{"compound": "ZrTi5NbN7", "space_group": "Cm", "method": "HSE06", "density of states N(E) averaged over approximately E_F ± 0.4 eV [states/eV per atom]": 0.327}
{"compound": "RuCoGaSi", "space_group": "F-43m", "method": "mBEEF", "density of states N(E) averaged over approximately E_F ± 0.4 eV [states/eV per atom]": 0.431}
{"compound": "TiRuGe", "space_group": "Pnma", "system": "neutral missing Ru atom, 24-atom simulation cell", "method": "SOGGA", "density of states N(E) averaged over approximately E_F ± 0.4 eV [states/eV per atom]": 0.671}
{"compound": "HfZrCoSi2", "space_group": "I-4m2", "method": "PBEsol+SOC", "density of states N(E) averaged over approximately E_F ± 0.4 eV [states/eV per atom]": 0.806, "highest spin magnetic moment among all atomic sites [Bohr magnetons]": 0.791, "largest magnitude of the atomic orbital moment μ_L [Bohr magnetons]": 0.036}
{"compound": "Ag3In7Sn2", "space_group": "P3m1", "method": "r²SCAN", "density of states N(E) averaged over approximately E_F ± 0.4 eV [states/eV per atom]": 0.367}
{"compound": "ordered Ba0.25Sr0.75Ir", "space_group": "Pm", "method": "PBEsol", "density of states N(E) averaged over approximately E_F ± 0.4 eV [states/eV per atom]": 0.564, "ΔE_mix vs. Pnma BaIr and Pnma SrIr [meV per atom]": 3.351}
{"compound": "Ta3W3Mo2", "space_group": "P-1", "system": "neutral Mo-on-Ta antisite defect (next to 2 Mo and 6 W), 32-atom simulation cell", "method": "BEEF-vdW", "density of states N(E) averaged over approximately E_F ± 0.4 eV [states/eV per atom]": 0.500}
{"compound": "Ti2TaNbC4", "space_group": "R-3m", "system": "neutral Ta vacancy, 32-atom cell", "method": "PBEsol", "density of states N(E) averaged over approximately E_F ± 0.4 eV [states/eV per atom]": 0.284}
{"compound": "Au3InGaSn", "space_group": "P21/m", "method": "optB86b-vdW", "density of states N(E) averaged over approximately E_F ± 0.4 eV [states/eV per atom]": 0.349}
{"compound": "B20 nickel monosilicide", "space_group": "P213", "system": "Li atom occupying a Ni lattice site, substitution level 1/16", "method": "HSEsol", "density of states N(E) averaged over approximately E_F ± 0.4 eV [states/eV per atom]": 0.261}
{"compound": "ordered CaLaAg4Si3.5Ge0.5", "space_group": "Imma", "system": "dopants far apart", "method": "optPBE-vdW", "density of states N(E) averaged over approximately E_F ± 0.4 eV [states/eV per atom]": 0.289}
{"compound": "RuRhAlSi", "space_group": "F-43m", "system": "neutral Ru-on-Al antisite defect, 32-atom simulation cell", "method": "vdW-DF-cx", "density of states N(E) averaged over approximately E_F ± 0.4 eV [states/eV per atom]": 0.484}
{"compound": "orthorhombic PtSi", "space_group": "Pnma", "system": "Zr substituting for Pt, 12.5% Zr", "method": "PBEsol", "density of states N(E) averaged over approximately E_F ± 0.4 eV [states/eV per atom]": 0.377}
{"compound": "ordered Hf0.5Zr0.5O", "space_group": "P321", "method": "SCAN+rVV10", "density of states N(E) averaged over approximately E_F ± 0.4 eV [states/eV per atom]": 0.042, "ΔE_mix vs. P-62m ZrO and P-62m HfO [meV per atom]": 5.020}
{"compound": "LiLa3Ti4O12", "space_group": "Cm", "system": "neutral missing La atom (11-fold site), 40-atom simulation cell", "method": "HSE06", "density of states N(E) averaged over approximately E_F ± 0.4 eV [states/eV per atom]": 0.166}
{"compound": "niobium disilicide (NbSi2)", "space_group": "P3112", "system": "W atom occupying a Nb lattice site, substitution level 1/9", "method": "r²SCAN+SOC", "density of states N(E) averaged over approximately E_F ± 0.4 eV [states/eV per atom]": 0.298}